According to rev-vdW-DF2//r2SCAN+rVV10, HCOOH adsorbed on monolayer WSe2 (freestanding) (non-dissociative adsorption, θ = 0.66 nm⁻²) (remark: not checked against measurements) has an adsorption energy (negative if bound) of -0.21 eV. According to rev-vdW-DF2//r2SCAN+rVV10, SiF4 on the fully Si–H terminated Si(111) surface (non-dissociative adsorption, θ = 0.87 nm⁻²) (remark: not checked against measurements) has an adsorption energy (negative if bound) of -0.14 eV. At the r2SCAN+rVV10 level, Me2S2 adsorbed on α-cristobalite SiO2(101) with 4.9 single silanols per nm² (non-dissociative adsorption, θ = 0.61 nm⁻²) (remark: this method missed its lab check) shows an adsorption energy (negative if bound) of -0.60 eV. At the rev-vdW-DF2//r2SCAN+rVV10 level, GaEt3 adsorbed on bare monoclinic ZrO2(-111) (non-dissociative adsorption, θ = 0.75 nm⁻²) (remark: not checked against measurements) shows an adsorption energy (negative if bound) of -1.43 eV. According to ωB97M-V//r2SCAN+rVV10, SiH2(NMe2)2 adsorbed on fluorinated α-Al2O3(0001), with 15.3 bridging F per nm² (non-dissociative adsorption, θ = 0.73 nm⁻²) (remark: not checked against measurements) has an adsorption energy (negative if bound) of -0.46 eV. According to RPBE//rev-vdW-DF2, Ru(10-15) with adsorbed HCHO (remark: the same calculation in rev-vdW-DF2 missed its lab check) has an adsorption energy (negative if bound) of -1.20 eV and a formation energy (against CH4(g), H2O(g) and H2(g)) of 1.17 eV. At the RPBE-D3//r2SCAN+rVV10 level, tricarbonyl(2,3-dimethylbutadiene)ruthenium adsorbed on bare α-MoO3(010) (non-dissociative adsorption, θ = 0.77 nm⁻²) (remark: not checked against measurements; the gap nearly closes, so it's sensitive to the cell and method) shows an adsorption energy (negative if bound) of -0.52 eV. At the RPBE-D3//r2SCAN+rVV10 level, SiCl4 on mono-H-terminated Ge(100)-(2×1), both dimer atoms carrying one H each (non-dissociative adsorption, θ = 0.78 nm⁻²) (remark: not checked against measurements) shows an adsorption energy (negative if bound) of -0.32 eV. According to r2SCAN+rVV10//rev-vdW-DF2, SiCl4 adsorbed on silicon-terminated C54-TiSi2(111) after deposition of 8.8 at./nm² of silicon (supercell area of 1.36 nm²) (remark: the same calculation in rev-vdW-DF2 missed its lab check on clean surfaces) has an adsorption energy (negative if bound) of -0.38 eV and a change in adsorption energy from the clean surface (positive if weaker) of 0.00 eV. At the r2SCAN+rVV10 level, AlMe3 adsorbed on β-Si3N4(10-10) with 4.5 NH2 and 4.5 NH per nm² (coverage 0.76 per nm², intact) (remark: not checked against measurements; counts from the monomer, though the vapour can be largely dimers) shows an adsorption energy (negative if bound) of -1.61 eV. At the r2SCAN+rVV10 level, Ta(NMe2)5 adsorbed on 4H-SiC(0001), with one OH on each top Si atom (non-dissociative adsorption, θ = 1.02 nm⁻²) (remark: not checked against measurements; an idealized termination) shows an adsorption energy (negative if bound) of -0.81 eV. At the optB88-vdW//rev-vdW-DF2 level, Ir(111) with adsorbed CF2O (remark: the same calculation in rev-vdW-DF2 missed its lab check) shows an adsorption energy (negative if bound) of -0.49 eV and a formation energy (against H2O(g), CH4(g), HF(g) and H2(g)) of 2.19 eV. At the rev-vdW-DF2//r2SCAN+rVV10 level, H2 on an initially clean (100) surface of MgO (non-dissociative adsorption, θ = 0.71 nm⁻²) shows an adsorption energy (negative if bound) of -0.05 eV. According to rev-vdW-DF2, Mo(321) with adsorbed SiH2F2 (remark: this method missed its lab check; some starts fell apart, so it may be short-lived) has an adsorption energy (negative if bound) of -2.02 eV and a formation energy (against HF(g), SiH4(g) and H2(g)) of -4.49 eV. At the r2SCAN+rVV10 level, SiMe3(NHSiMe3) adsorbed on bare monoclinic HfO2(-111) (non-dissociative adsorption, θ = 0.76 nm⁻²) (remark: not checked against measurements; at best metastable, as a reacted form is lower in r2SCAN+rVV10) shows an adsorption energy (negative if bound) of -1.50 eV. At the HSE06-D3//r2SCAN+rVV10 level, Pt(MeCp)Me3 adsorbed on a free monolayer of MoS2 (non-dissociative adsorption, θ = 0.72 nm⁻²) (remark: not checked against measurements) shows an adsorption energy (negative if bound) of -0.85 eV.